Calculations on HfO₂ in the centrosymmetric orthorhombic Pbcn structure with aluminum substituting for 6.25% of the cations and fluorine for 3.12% of the anions (no applied stress, one SQS realization with cell contents Hf₃₀Al₂O₆₂F₂) with DFT-LDA (remark: not checked against measurements) yield a calculated band gap (counting any defect levels) of 4.72 eV. Calculations on wurtzite-type AlN with chromium substituted on 33.3% of the cation sites (unstressed, one Al₃₂Cr₁₆N₄₈ SQS, uniform polarity inversion across the flat-layer hexagonal state) with HSE06 on r2SCAN+rVV10 geometries (remark: a structure has almost no gap, so the k-mesh may be too coarse; an electronic state is unsure) yield a calculated band gap (at the transition state) of 1.22 eV. Calculations on TiO₂ (rutile) (P42/mnm structure, (001) layer retaining 25% of its full misfit strain on IrO₂) with DD-PBE0 on r2SCAN+rVV10 geometries (remark: not checked against measurements) yield a calculated band gap of 3.00 eV. With HSE06 on r2SCAN+rVV10 geometries, we obtain for Hf₀.₅Zr₀.₅O₂ with the monoclinic P21/c structure and dual cation substitution by In (6.25%) and Ta (6.25%) (no applied stress, one SQS realization with cell contents Hf₁₄Zr₁₄In₂Ta₂O₆₄) (remark: not checked against measurements) a calculated band gap (counting any defect levels) of 5.13 eV. With HSE06 on r2SCAN+rVV10 geometries, we obtain for Zn and Ti co-doped wurtzite AlN (12.5% and 12.5% of cation sites, respectively) (no applied stress, one SQS realization with cell contents Al₃₆Zn₆Ti₆N₄₈) (remark: this method missed its lab check) a calculated band gap (counting any defect levels) of 2.38 eV. With HSE06 on r2SCAN+rVV10 geometries, we obtain for tetragonal (P42/nmc) HfO2 with Ca on 3.12% of the cation sites and compensating vacancies on 1.56% of the O sites (clamped to the polar phase's (111) plane at -2% biaxial strain, in its own lowest orientation, one quasi-random Hf31CaO63 cell) (remark: not checked against measurements; the tetragonal cell is distorted, and is tetragonal only on average) a calculated band gap (counting any defect levels) of 5.76 eV. Calculations on wurtzite Al0.75Sc0.25N with Ga on 8.33% of the cation sites ((0001) film at -2% biaxial strain, one quasi-random Al32Sc12Ga4N48 cell) with HSE06 on r2SCAN+rVV10 geometries (remark: this method missed its lab check) yield a calculated band gap (counting any defect levels) of 4.97 eV. With HSE, we obtain for P21/c ZrO₂ with 6.25% of the cations replaced by Sb, charge-balanced by O vacancies at 1.56% site concentration (no applied stress, one SQS realization with cell contents Zr₃₀Sb₂O₆₃) (remark: not checked against measurements) a calculated band gap (counting any defect levels) of 3.16 eV. With HSE06 on r2SCAN+rVV10 geometries, we obtain for Sr-doped polar orthorhombic ZrO₂ (Pca2₁) with Sr on 3.12% of cation sites and charge-compensating vacancies on 1.56% of O sites ((001) film, -3% biaxial strain, one Zr₃₁SrO₆₃ SQS) (remark: not checked against measurements) a calculated band gap (counting any defect levels) of 5.20 eV. With HSE06 on r2SCAN+rVV10 geometries, we obtain for polar orthorhombic (Pca21) Hf0.5Zr0.5O2 with Y on 6.25% of the cation sites, Sc on 6.25% of the cation sites and compensating vacancies on 3.12% of the O sites (stress-free, one quasi-random Hf14Zr14Y2Sc2O62 cell) (remark: not checked against measurements; the polar phase is strongly distorted) a calculated band gap (counting any defect levels) of 5.46 eV. Calculations on the 180° domain wall on the (21-30) plane in wurtzite ZnS (IDB* wall with one kink per 2.5 unit cells, moving by kink propagation) with HSE06 on r2SCAN+rVV10 geometries (remark: not checked against measurements; small changes of the gap are unreliable) yield a calculated band gap (of a single domain, on the supercell's k-mesh) of 3.35 eV, a calculated band gap (with the walls, on the supercell's k-mesh) of 3.39 eV, a VBM shift relative to a single domain of 0.00 eV and a conduction band minimum relative to that of a single domain of 0.03 eV. Calculations on monoclinic (P21/c) Hf₀.₅Zr₀.₅O₂ where La and Ga occupy 3.12% and 3.12% of the cation sites and compensating vacancies occupy 1.56% of the O sites (no applied stress, one SQS realization with cell contents Hf₁₅Zr₁₅LaGaO₆₃) with HSE (remark: not checked against measurements) yield a calculated band gap (counting any defect levels) of 5.12 eV.